When a Hf atom (bonded to 4 Br, and to 2 O of the surface) of intact adsorbed HfBr4 on amorphous HfO2 with 6.7 OH groups/nm² (surface concentration Γ = 0.84 nm⁻²) is calculated with HSE06 ΔSCF on r2SCAN+rVV10 geometries (remark: its lab check passed, but had no case like this; one small patch, and a learned potential made the glass; its calibration, in a metal, may not carry over; less sure for a transition metal in a compound), the core-level Hf 4f7/2 binding energy (from the vacuum level of the adsorbate-free surface, calibrated to one measured line) is 21.66 eV.